| Formula | System | Theory | Remark | Result |
|---|---|---|---|---|
| reaction Al(CH3)3* → Al(CH3)2* + CH3* on Al-terminated RuAl(100) precovered with 1.9 dmbd per nm² | 1.61 nm² cell, dmbd: 2,3-dimethylbutadiene | rev-vdW-DF2 | this method missed its lab check on clean surfaces' barriers | activation energy from the adsorbed reactant 1.15 eV; transition-state energy referenced to the vapour-phase reactant 0.04 eV |
| surface reaction (CH3)3CNH2(ads) → (CH3)3CNH(ads) + H(ads) on Cp-covered Mo(110) (2.3 Cp nm⁻²) | slab cell with a surface area of 1.75 nm² | RPBE//rev-vdW-DF2 | the reactant is unbound in this method, so this means little | activation energy from the adsorbed reactant 1.00 eV |